DFT (LDA) run on BaCaW2O8 (I-4), on the lattice of BaSrW2O8 (remark: doubtful) finished: conduction-band effective mass = 1.96 m_e